Calculated properties

amorphous SiO2 with 4.1 OH/nm², methoxo(methyl)bis(methylcyclopentadienyl)hafnium adsorbed on a full inhibitor layer of butylphosphonic acid (bound by BuPO3H2 + OH* → PC4H10O3* + H2O; 3.4 per nm²), less one molecule per cell,, 1.45 nm² periodic slab, gas held at 10 Pa; transition-state theory on optB88-vdW//r2SCAN+rVV10 (remark: not checked against measurements; a better pose may have been missed; one patch of a glass that a learned potential made; the slab has a lower form; with estimated vibrations); log10 of the equilibrium fractional coverage by the intact molecule, ignoring reactions (250 °C): -3.4
bare W(110) slab, ZrCl4 adsorbed on a full inhibitor layer of (dimethylamino)trimethylsilane (bound by SiMe3(NMe2) → SiC5H14N* + ½ H2; 2.0 per nm²), less one molecule per cell,, 1.48 nm² periodic slab, gas held at 10 Pa; transition-state theory on optB88-vdW//r2SCAN+rVV10 (remark: not checked against measurements; with estimated vibrations); log10 of the equilibrium fractional coverage by the intact molecule, ignoring reactions (250 °C): 0.0